{"compound": "Mg3InAl", "space_group": "Pnma, No. 62", "method": "r²SCAN", "mean atoms-in-molecules (AIM) charge on Mg [e]": 1.33, "mean atoms-in-molecules (AIM) charge on In [e]": -2.55, "mean atoms-in-molecules (AIM) charge on Al [e]": -1.44}